Relaxed structures from a DFT study of randomly placed Zr atoms on Mo sites in Mo (Im-3m); 6.0 per 100 lattice sites

They can include metastable forms, forms that only their symmetry keeps from distorting, and reference structures, such as a clean host or a free molecule. Many lattices were held, and may come from another functional. Learned potentials proposed many of the starting structures, and made any amorphous part.

A periodic cell (188 Mo and 12 Zr atoms), relaxed in PBEsol with the lattice free:
200
Lattice="-3.1292 -6.28 -12.5571 3.1402 -12.5548 6.2733 -14.1501 -1.5648 4.7235" pbc="T T T"
Mo -4.704 -7.825 -10.98
Mo -6.309 -9.388 -9.379
Mo -3.109 -9.384 -9.37
Mo -6.246 -6.303 -9.379
Mo -3.122 -6.283 -9.422
Mo -10.978 -7.841 -7.854
Mo -1.529 -14.097 -7.836
Mo -7.84 -10.967 -7.835
Mo -4.694 -10.966 -7.825
Mo -1.55 -10.98 -7.831
Mo -1.566 -7.854 -7.848
Mo -14.127 -7.822 -7.823
Mo -7.844 -7.849 -7.839
Mo -4.708 -7.841 -7.84
Mo -4.704 -4.733 -7.838
Mo -6.278 -15.69 -6.272
Mo -3.094 -15.659 -6.294
Mo -3.123 -12.536 -6.275
Mo -9.412 -9.416 -6.284
Mo -6.283 -9.408 -6.27
Mo -3.136 -9.418 -6.26
Mo -12.597 -6.296 -6.3
Mo -9.393 -6.303 -6.297
Mo -6.269 -6.29 -6.263
Mo -3.14 -6.298 -6.297
Mo -12.538 -12.58 -6.225
Mo -9.436 -12.522 -6.241
Mo -6.244 -12.521 -6.236
Mo -15.725 -9.375 -6.237
Mo -12.531 -9.396 -6.234
Mo -7.854 -17.268 -4.706
Zr -4.705 -17.267 -4.699
Mo -1.547 -17.259 -4.702
Mo -14.119 -14.11 -4.691
Mo -10.995 -14.105 -4.687
Mo -7.857 -14.118 -4.69
Mo -4.707 -14.113 -4.694
Mo -1.557 -14.119 -4.735
Mo -14.124 -10.98 -4.675
Mo -10.979 -10.986 -4.703
Mo -7.846 -10.976 -4.702
Mo -4.706 -10.991 -4.703
Mo -1.568 -10.986 -4.726
Mo -10.993 -7.871 -4.729
Mo -7.848 -7.851 -4.725
Mo -4.713 -7.853 -4.706
Mo -1.576 -7.86 -4.723
Mo -14.14 -7.842 -4.688
Mo -7.831 -4.71 -4.714
Mo -4.712 -4.727 -4.709
Mo -1.575 -4.722 -4.737
Mo 0.036 -15.731 -3.175
Mo -3.178 -12.518 -3.174
Mo 0.034 -12.53 -3.198
Mo -9.431 -9.435 -3.166
Mo 0 -9.412 -3.154
Mo -3.173 -6.31 -3.18
Mo -3.176 -3.118 -3.16
Mo -6.311 -18.859 -3.118
Mo -9.423 -18.815 -3.141
Mo -12.557 -15.678 -3.123
Mo -9.433 -15.696 -3.133
Mo -6.322 -15.664 -3.109
Mo -3.146 -15.693 -3.134
Mo -9.426 -12.566 -3.129
Mo -12.564 -12.543 -3.115
Mo -6.299 -12.543 -3.123
Mo -12.578 -9.419 -3.12
Mo -6.281 -9.414 -3.146
Mo -3.136 -9.416 -3.137
Mo -15.718 -6.293 -3.133
Mo -12.605 -6.311 -3.114
Mo -9.401 -6.303 -3.129
Mo -6.28 -6.279 -3.141
Mo -6.288 -3.15 -3.119
Mo -10.998 -17.257 -1.561
Mo -7.861 -17.262 -1.584
Mo -4.711 -17.27 -1.556
Mo -14.12 -17.249 -1.553
Zr -1.598 -14.151 -1.595
Mo -14.14 -14.121 -1.575
Mo -10.995 -14.138 -1.564
Mo -7.859 -14.131 -1.572
Mo -4.746 -14.125 -1.554
Mo -14.151 -10.98 -1.554
Mo -11.024 -11.024 -1.595
Mo -7.828 -11.019 -1.591
Mo -4.719 -10.981 -1.573
Mo -1.598 -10.95 -1.614
Mo -11.058 -7.853 -1.623
Mo -4.698 -7.853 -1.572
Mo -1.563 -7.861 -1.593
Mo -14.161 -7.843 -1.571
Mo -7.8 -7.843 -1.63
Mo -14.144 -4.724 -1.568
Mo -11.03 -4.681 -1.577
Mo -7.834 -4.673 -1.586
Mo -4.735 -4.713 -1.574
Zr -1.581 -4.702 -1.586
Mo -1.581 -1.542 -1.562
Mo -14.133 -20.358 -1.546
Mo -12.58 -18.812 0.018
Mo 0.031 -15.751 0.011
Mo -12.573 -15.689 -0.002
Mo -9.457 -15.668 -0.024
Mo -6.267 -15.664 -0.019
Mo -3.166 -15.732 0.042
Mo -12.583 -12.56 0.001
Mo -9.437 -12.564 0.003
Mo -6.298 -12.553 0.003
Mo -3.197 -12.529 0.027
Zr 0.019 -12.549 0.014
Mo -12.603 -9.417 0.02
Zr -9.43 -9.423 0.002
Mo -6.259 -9.422 -0.008
Mo -3.147 -9.426 -0.021
Mo -0.007 -9.418 -0.025
Mo -12.593 -6.273 -0.001
Zr -9.432 -6.266 0.009
Mo -6.283 -6.273 -0.008
Mo -3.194 -6.342 -0.008
Mo 0.056 -6.33 -0.007
Mo -9.434 -3.124 0.01
Mo -6.307 -3.143 0.008
Mo -3.215 -3.091 0.008
Mo 0.042 -3.063 0.002
Mo -14.136 -7.867 1.541
Mo -4.707 -7.851 1.549
Mo -1.592 -7.828 1.535
Mo -14.134 -4.685 1.534
Mo -11.009 -17.255 1.576
Zr -7.854 -17.267 1.562
Mo -1.6 -14.167 1.618
Mo 1.6 -14.164 1.592
Mo -10.99 -14.126 1.559
Mo -7.856 -14.114 1.56
Mo -4.725 -14.118 1.583
Mo -11.028 -11.025 1.592
Mo -7.832 -11.014 1.597
Mo -4.729 -10.991 1.559
Mo -1.637 -10.987 1.57
Mo -11.052 -7.856 1.639
Mo -7.809 -7.842 1.634
Mo -11.023 -4.68 1.599
Mo -7.827 -4.675 1.604
Mo -4.729 -4.708 1.578
Zr -1.577 -4.692 1.584
Mo -7.858 -1.57 1.579
Mo -4.723 -1.582 1.577
Mo -12.533 -15.717 3.119
Mo -9.419 -12.556 3.135
Mo -3.162 -12.577 3.144
Mo -12.546 -12.521 3.103
Mo -6.286 -12.547 3.133
Mo -3.138 -9.456 3.097
Mo -6.324 -9.444 3.126
Zr -0.002 -9.414 3.13
Mo -12.581 -6.31 3.128
Mo -9.405 -6.293 3.15
Mo -6.31 -6.251 3.121
Mo -12.6 -3.114 3.132
Mo -9.407 -3.089 3.131
Mo -6.296 -3.141 3.143
Mo -9.441 -15.681 3.166
Mo -6.26 -15.653 3.162
Mo -0.01 -12.565 3.157
Mo -12.578 -9.423 3.152
Mo -9.449 -9.423 3.171
Mo -3.144 -6.272 3.152
Mo 0.043 -6.279 3.173
Mo -10.998 -14.156 4.69
Mo -7.817 -14.131 4.687
Mo -4.702 -14.118 4.717
Mo -1.578 -14.138 4.72
Mo -11.016 -10.956 4.691
Mo -7.836 -10.955 4.697
Mo -4.719 -11.002 4.703
Mo -1.594 -11.019 4.731
Mo 1.6 -10.999 4.744
Mo -10.988 -7.85 4.745
Mo -7.872 -7.838 4.744
Zr -4.727 -7.843 4.712
Mo -1.586 -7.818 4.737
Zr -10.983 -4.698 4.734
Mo -7.839 -4.696 4.729
Mo -9.433 -15.707 6.288
Zr -9.408 -12.556 6.291
Mo -6.272 -12.557 6.277
Mo -3.162 -12.583 6.252
Mo 0.031 -12.562 6.263
Mo -12.529 -12.548 6.288
Mo -12.548 -9.38 6.262
Mo -9.434 -9.405 6.298
Mo -6.321 -9.433 6.315
Mo -12.582 -6.282 6.335
Mo -11.017 -14.149 7.896
Mo -7.827 -14.128 7.883
Mo -11.009 -10.96 7.885
Mo -7.829 -10.942 7.88
Mo -9.424 -12.543 9.453

A periodic cell (188 Mo and 12 Zr atoms), relaxed in PBEsol with the lattice free:
200
Lattice="0.0091 -6.2847 -12.5703 -12.5683 -6.2749 3.1468 -6.2747 12.5436 -6.2678" pbc="T T T"
Mo -6.272 6.228 -18.786
Mo -7.803 4.696 -17.244
Mo -15.676 -0.034 -15.651
Zr -12.532 -0.02 -15.673
Mo -9.375 -0.015 -15.69
Mo -6.26 0.011 -15.686
Mo -3.143 0.01 -15.688
Mo -9.373 3.103 -15.656
Mo -6.248 3.133 -15.687
Mo -6.257 6.268 -15.683
Mo -12.567 3.123 -15.647
Mo -17.262 -1.586 -14.1
Mo -14.15 -1.604 -14.086
Mo -10.954 -1.589 -14.081
Mo -7.839 -1.542 -14.128
Mo -4.705 -1.538 -14.124
Mo -17.264 1.556 -14.088
Mo -14.137 1.588 -14.081
Mo -10.95 1.584 -14.07
Mo -7.831 1.57 -14.126
Mo -4.698 1.57 -14.121
Mo -10.982 4.701 -14.086
Mo -7.83 4.7 -14.111
Zr -6.324 -6.27 -12.56
Mo -15.685 -3.142 -12.559
Mo -9.433 -3.115 -12.556
Mo -9.408 -0.002 -12.552
Mo -6.269 0.012 -12.552
Mo -3.13 0.01 -12.562
Mo -6.276 3.124 -12.562
Mo -6.298 6.232 -12.587
Mo -3.069 -6.269 -12.549
Mo -12.606 -6.242 -12.524
Mo -9.432 -6.233 -12.512
Mo -12.552 -3.141 -12.547
Mo -6.311 -3.083 -12.535
Mo -3.11 -3.09 -12.542
Mo -15.698 -0.013 -12.537
Mo -12.553 -0.007 -12.524
Mo -15.689 3.12 -12.548
Mo -12.554 3.131 -12.532
Mo -9.417 3.123 -12.54
Mo -9.416 6.254 -12.546
Zr -4.671 -7.851 -10.951
Mo -14.142 -7.823 -10.978
Mo -11.003 -7.814 -10.958
Mo -14.128 -4.707 -10.988
Mo -11.005 -4.693 -10.972
Mo -4.676 -4.655 -10.95
Mo -1.547 -4.705 -10.977
Mo -17.262 -1.583 -10.987
Mo -14.129 -1.576 -10.969
Mo -10.986 -1.575 -10.976
Mo -7.846 -1.566 -10.996
Mo -4.703 -1.551 -10.986
Mo -1.564 -1.578 -11.004
Mo -17.269 1.555 -10.99
Mo -14.117 1.557 -10.972
Mo -10.98 1.551 -10.97
Mo -7.839 1.557 -10.992
Mo -4.703 1.555 -10.994
Mo -14.13 4.691 -10.986
Mo -10.988 4.677 -10.986
Mo -7.853 4.673 -10.985
Mo -4.702 4.669 -11.012
Mo -7.83 7.784 -11.01
Mo -7.884 -7.853 -10.94
Mo -7.89 -4.676 -10.949
Mo -12.577 -9.382 -9.374
Mo -9.398 -9.379 -9.38
Mo -12.564 -6.267 -9.405
Mo -9.434 -6.268 -9.396
Mo -6.306 -6.24 -9.364
Mo -3.096 -6.249 -9.372
Mo -15.698 -3.153 -9.424
Mo -12.558 -3.145 -9.414
Mo -9.416 -3.148 -9.428
Mo -6.278 -3.124 -9.408
Mo -3.132 -3.137 -9.43
Mo -15.669 -0.039 -9.444
Mo -12.549 -0.017 -9.409
Mo -9.415 -0.011 -9.426
Mo -6.279 -0.015 -9.424
Mo -3.139 -0.017 -9.435
Mo -12.545 3.111 -9.416
Mo -9.424 3.121 -9.411
Mo -6.303 3.082 -9.448
Mo -15.664 3.15 -9.433
Mo -12.567 6.249 -9.429
Mo -9.432 6.237 -9.419
Mo -6.326 6.243 -9.421
Mo -6.282 9.4 -9.38
Mo -10.991 -4.709 -7.853
Mo -1.571 -4.715 -7.867
Mo -10.988 -1.58 -7.864
Mo -7.847 -1.583 -7.869
Mo -4.705 -1.583 -7.87
Mo -1.562 -1.579 -7.879
Mo -10.983 1.54 -7.856
Mo -4.704 1.532 -7.862
Mo -7.851 1.552 -7.866
Mo -10.958 4.642 -7.88
Mo -17.246 4.668 -7.873
Mo -14.143 4.662 -7.878
Zr -4.708 4.689 -7.852
Mo -10.978 7.805 -7.858
Mo -10.995 -7.839 -7.836
Mo -7.858 -7.845 -7.834
Mo -14.135 -4.718 -7.848
Mo -7.85 -4.715 -7.839
Mo -4.707 -4.71 -7.849
Mo -14.119 -1.59 -7.848
Zr -17.256 1.541 -7.844
Mo -14.105 1.537 -7.831
Mo -7.855 4.688 -7.846
Mo -7.817 7.797 -7.802
Mo -12.56 -9.417 -6.281
Mo -12.561 -6.277 -6.281
Mo -9.419 -6.289 -6.283
Mo -6.273 -6.274 -6.27
Mo -15.672 -3.185 -6.304
Mo -9.424 -3.154 -6.293
Mo -12.552 -3.146 -6.291
Mo -6.291 -3.139 -6.29
Mo -3.149 -3.141 -6.31
Mo -0.011 -3.129 -6.326
Mo -15.633 -0.025 -6.273
Mo -12.541 -0.026 -6.293
Mo -9.412 -0.011 -6.31
Mo -6.27 -0.022 -6.308
Mo -3.142 -0.008 -6.317
Mo -12.544 3.086 -6.274
Mo -9.42 3.124 -6.274
Mo -6.306 3.099 -6.264
Mo -3.121 3.102 -6.263
Mo -15.674 6.236 -6.301
Zr -12.542 6.243 -6.281
Mo -9.394 6.252 -6.272
Mo -9.365 9.372 -6.275
Mo -15.664 3.135 -6.238
Mo -6.298 6.294 -6.236
Mo -6.251 9.4 -6.244
Mo -4.745 -4.747 -4.754
Mo -11.018 -1.61 -4.761
Mo -7.824 -1.599 -4.755
Mo -4.736 -1.56 -4.769
Mo -1.579 -1.574 -4.782
Mo -7.829 1.595 -4.755
Mo -1.608 1.594 -4.757
Mo -10.994 -7.848 -4.725
Mo -14.124 -4.718 -4.72
Mo -10.993 -4.73 -4.738
Mo -7.865 -4.721 -4.722
Mo -14.13 -1.584 -4.711
Mo -14.122 1.536 -4.693
Mo -17.256 1.565 -4.675
Mo -11.013 1.569 -4.743
Mo -4.718 1.562 -4.739
Mo -14.168 4.626 -4.694
Mo -10.92 4.642 -4.697
Mo -17.244 4.662 -4.655
Mo -7.827 4.709 -4.695
Mo -4.711 4.707 -4.687
Mo -7.811 7.835 -4.687
Mo -4.702 7.848 -4.683
Mo -14.167 7.883 -4.695
Mo -10.915 7.871 -4.682
Mo -12.573 -6.292 -3.169
Mo -9.43 -6.292 -3.167
Mo -12.588 -3.181 -3.181
Mo -9.392 -3.195 -3.162
Mo -6.288 -3.161 -3.166
Zr -3.143 -3.161 -3.156
Mo -12.607 0.013 -3.168
Zr -9.415 0.016 -3.165
Mo -6.291 -0.022 -3.2
Mo -3.132 -0.011 -3.19
Mo -6.308 3.187 -3.161
Mo -3.143 3.188 -3.161
Mo -15.695 0.021 -3.092
Mo -15.703 3.132 -3.117
Mo -12.571 3.116 -3.123
Mo -9.423 3.157 -3.128
Mo -10.978 -4.71 -1.619
Mo -7.865 -4.713 -1.611
Mo -14.166 -1.568 -1.55
Mo -7.863 -1.632 -1.562
Mo -4.708 -1.579 -1.592
Mo -14.154 1.56 -1.556
Mo -7.873 1.644 -1.57
Zr -4.696 1.615 -1.593
Zr -11.041 -1.583 -1.542
Mo -1.548 -1.585 -1.52
Mo -11.04 1.614 -1.532
Mo -1.595 1.61 -1.541
Zr -12.582 -6.302 -0.024
Mo -6.286 -3.166 -0.029
Mo -12.632 -3.116 0.012
Mo -9.383 -3.134 0.02
Zr -10.99 -4.679 1.611

A periodic cell (188 Mo and 12 Zr atoms), relaxed in PBEsol with the lattice free:
200
Lattice="-0.0042 12.5559 6.2775 0.0019 6.2774 -12.5536 -15.7152 0.0033 0.0039" pbc="T T T"
Mo -14.107 7.818 -11.015
Mo -10.986 7.847 -10.982
Mo -7.858 7.845 -11.001
Mo -4.721 7.821 -10.991
Mo -1.593 7.813 -11.029
Mo -15.703 6.25 -9.412
Mo -12.567 6.282 -9.412
Mo -9.443 6.276 -9.418
Mo -6.295 6.27 -9.444
Mo -3.141 6.256 -9.429
Mo -3.168 9.346 -9.409
Zr -15.682 9.387 -9.442
Mo -12.542 9.417 -9.399
Mo -9.438 9.414 -9.416
Mo -6.336 9.394 -9.384
Mo -12.55 12.561 -9.407
Mo -6.333 12.594 -9.363
Mo -14.175 4.717 -7.871
Mo -7.879 4.689 -7.876
Mo -4.688 4.676 -7.885
Mo -10.981 4.75 -7.865
Mo -7.887 7.881 -7.877
Mo -4.702 7.863 -7.878
Mo -14.128 14.142 -7.899
Mo -10.956 14.1 -7.875
Mo -7.851 14.13 -7.855
Mo -1.616 14.182 -7.898
Mo -1.572 4.696 -7.842
Mo -14.105 7.808 -7.825
Mo -1.594 7.793 -7.825
Mo -10.995 7.859 -7.847
Mo -14.054 10.976 -7.831
Mo -10.972 10.979 -7.84
Mo -7.869 11.002 -7.846
Mo -4.755 11.001 -7.814
Zr -1.621 10.984 -7.844
Mo -4.739 14.142 -7.832
Zr -12.573 3.141 -6.27
Mo -12.579 6.301 -6.282
Mo -9.449 6.28 -6.273
Zr -6.289 6.281 -6.299
Mo -3.125 6.265 -6.305
Mo -0.001 6.256 -6.274
Mo -12.546 9.418 -6.263
Mo -9.432 9.417 -6.28
Mo -6.307 9.439 -6.267
Mo -12.538 12.542 -6.278
Zr -15.665 12.56 -6.269
Mo -9.425 12.559 -6.291
Mo -6.312 12.564 -6.262
Mo -3.232 12.558 -6.256
Zr -12.556 15.704 -6.279
Mo -9.412 15.709 -6.277
Mo -6.303 15.69 -6.272
Mo -3.189 15.736 -6.299
Mo -15.702 15.756 -6.303
Mo -6.29 18.808 -6.284
Mo -3.146 18.828 -6.276
Mo -15.679 9.363 -6.228
Mo -3.183 9.379 -6.243
Mo -14.169 4.738 -4.694
Mo -10.978 4.733 -4.686
Mo -7.881 4.677 -4.688
Mo -4.688 4.678 -4.708
Mo -1.566 4.708 -4.719
Mo -14.142 7.848 -4.709
Mo -11.012 7.842 -4.718
Mo -1.557 7.822 -4.698
Mo -7.892 7.858 -4.678
Mo -4.686 7.886 -4.707
Mo -14.111 10.95 -4.654
Mo -11.012 10.944 -4.727
Mo -1.605 10.932 -4.65
Mo -7.832 10.963 -4.728
Mo -4.731 10.998 -4.696
Mo -10.984 14.126 -4.712
Mo -4.736 14.127 -4.7
Zr -1.603 14.149 -4.679
Mo -7.826 14.159 -4.731
Mo -14.165 17.293 -4.688
Mo -10.969 17.302 -4.689
Mo -7.853 17.276 -4.714
Mo -4.725 17.263 -4.72
Mo -1.585 17.279 -4.707
Mo -14.13 14.129 -4.646
Mo -6.32 3.096 -3.169
Mo -3.117 3.105 -3.178
Mo -12.572 6.281 -3.153
Mo -6.357 6.276 -3.182
Mo -3.078 6.278 -3.201
Mo -3.116 9.441 -3.152
Mo -6.316 9.455 -3.154
Mo -15.708 3.145 -3.131
Mo -12.568 3.131 -3.122
Mo -9.433 3.143 -3.127
Mo -15.694 6.274 -3.148
Mo -9.455 6.266 -3.136
Mo -15.705 9.405 -3.113
Mo -12.579 9.419 -3.146
Mo -9.444 9.389 -3.134
Mo -15.682 12.534 -3.075
Mo -12.572 12.548 -3.127
Mo -3.172 12.54 -3.086
Zr -9.425 12.552 -3.131
Mo -6.281 12.569 -3.129
Mo -15.705 15.718 -3.096
Mo -12.568 15.695 -3.134
Mo -9.425 15.715 -3.13
Mo -6.297 15.697 -3.142
Mo -3.182 15.719 -3.106
Mo -4.713 1.542 -1.576
Mo -14.141 1.57 -1.565
Mo -11.001 1.566 -1.554
Mo -7.863 1.565 -1.569
Mo -1.564 1.569 -1.58
Mo -14.159 4.682 -1.602
Mo -10.98 4.674 -1.588
Mo -7.883 4.701 -1.57
Zr -4.718 4.696 -1.573
Mo -1.548 4.703 -1.6
Mo -7.874 7.841 -1.55
Mo -14.165 7.881 -1.598
Mo -10.975 7.862 -1.598
Zr -4.72 7.871 -1.558
Mo -1.556 7.852 -1.566
Mo -14.153 10.995 -1.551
Mo -4.705 11.016 -1.568
Mo -14.179 14.099 -1.558
Mo -4.714 14.122 -1.56
Mo -11.035 10.963 -1.537
Mo -7.838 10.963 -1.531
Mo -1.566 10.991 -1.54
Mo -10.995 14.129 -1.549
Mo -7.822 14.146 -1.535
Mo -1.587 14.127 -1.534
Mo -12.574 0.018 0.006
Mo -9.426 0.012 0.003
Mo -0.005 0.017 -0.006
Mo -15.696 3.143 -0.029
Mo -12.567 3.129 0.009
Mo -9.444 3.136 0.002
Mo -6.351 3.069 0
Mo -3.09 3.072 -0.014
Mo -15.695 6.287 -0.021
Zr -12.568 6.284 -0.001
Mo -9.445 6.278 0.002
Mo -6.383 6.314 0.043
Mo -3.047 6.313 0.023
Mo -15.711 9.427 0.002
Mo -12.568 9.441 -0.006
Mo -9.436 9.415 0.006
Mo -6.326 9.472 0.038
Mo -3.118 9.471 0.033
Mo -12.578 12.547 0.01
Mo -9.429 12.547 0.024
Mo -0.007 12.547 0.018
Mo -6.285 12.568 0.01
Mo -3.148 12.572 0.021
Mo -9.421 15.689 0.013
Mo -6.29 15.676 -0.01
Mo -3.151 15.692 0.002
Mo -0.022 15.683 0.017
Mo -1.582 4.744 1.511
Mo -14.129 4.71 1.558
Mo -10.967 4.687 1.598
Mo -7.876 4.712 1.569
Zr -4.731 4.707 1.59
Mo -14.171 7.891 1.576
Mo -10.974 7.883 1.589
Mo -7.861 7.859 1.577
Mo -4.71 7.876 1.61
Mo -1.571 7.875 1.555
Mo -14.144 10.994 1.565
Mo -10.999 10.994 1.572
Mo -7.86 10.988 1.582
Mo -4.72 11.002 1.575
Mo -1.575 10.993 1.575
Mo -14.175 14.101 1.609
Mo -10.971 14.102 1.615
Mo -7.847 14.117 1.584
Mo -4.722 14.112 1.565
Mo -1.594 14.131 1.579
Mo -15.677 6.336 3.088
Mo -9.436 6.283 3.14
Mo -3.16 6.352 3.146
Mo -12.578 9.425 3.129
Mo -9.433 9.423 3.132
Mo -3.146 9.445 3.141
Mo -0.003 9.441 3.112
Mo -6.298 12.547 3.14
Mo -15.709 12.567 3.145
Mo -12.573 12.556 3.144
Mo -9.444 12.564 3.149
Mo -3.145 12.551 3.147
Mo -6.291 9.43 3.154
Mo -14.173 11.027 4.681
Mo -10.971 11.013 4.678
Mo -7.847 10.987 4.712
Mo -4.715 10.982 4.709
Mo -1.587 11.009 4.704
